LuTiO₃ perovskite | r2SCAN+U+rVV10 | mean atomic volume: 11.2 Å^3/atom
Na₂CdGeSe₄ (No. 82) | r2SCAN+rVV10 | mean atomic volume: 27.7 Å^3/atom